crystal  symmetry  functional  calculated smallest direct gap [eV]  hole mass (harmonic mean over directions) [m_e]
Cd₃Be₂S₄Te  R3m  HSE06  1.909  0.393